DFT results

According to r2SCAN+U, Mn4SiO7 [P63] has a mh* (ab plane) of 8.0 mₑ and a mh* (∥ c) of 5.0 mₑ.
At the DFT-r2SCAN level, Ce1 Li2 N1 P1 [I4/mcm] shows a mh* (ab plane) of 37 mₑ and a mh* (∥ c) of 0.46 mₑ.